## PaCuP2 in I4/mmm
r²SCAN results
plasma frequency: 2.90 eV
RMS Fermi velocity: 2.89 ×10⁵ m/s
bulk resistivity × electron mean free path: 18.4 ×10⁻¹⁶ Ω m²
minimum plasma frequency: 1.30 eV
maximum Drude plasma frequency: 3.43 eV
figure of merit ρλ along the optimal transport axis: 13.5 ×10⁻¹⁶ Ω m²

## YTiIr2Ga in I-4m2
r²SCAN results
average Bader charge of Y: 1.81 e
average Bader charge of Ti: 1.44 e
average Bader charge of Ir: -1.77 e
average Bader charge of Ga: 0.28 e

## Na2BaAs4 in C2/c
r2SCAN + SOC results
valence-band spin-splitting energy: 0.00 meV
valence-band linear Rashba/Dresselhaus spin-splitting coefficient: 0.00 eV Å
magnitude of the conduction-band spin splitting: 0.00 meV
SOC-induced spin-splitting parameter α (conduction band): 0.00 eV Å

## Sc6BBi2 in Fm-3m
r²SCAN results
σ_abs/V for a small spherical nanoparticle in water at λ = 400–700 nm: 14 μm²/μm³
σ_abs/V for a small spherical nanoparticle in water at λ = 700–1350 nm: 6.3 μm²/μm³

## MgTiZn6 in P4/mmm
r²SCAN results
bulk modulus B: 88 GPa

## La2Pd4GaSn3 in P-4m2
r²SCAN results
perceptual lightness L*: 77
CIELAB a*: -2
b* coordinate in CIELAB colour space: 18
CIELAB chroma C*: 18

## SrMg2Cu2 in C2/m
r²SCAN results
avg. Bader vol. (Sr): 21.5 Å^3
avg. Bader vol. (Mg): 15.7 Å^3
avg. Bader vol. (Cu): 31.0 Å^3

## CaNiSi in C2/m
r²SCAN results
average Bader charge of Ca: 1.36 e
average Bader charge of Ni: -0.83 e
average Bader charge of Si: -0.54 e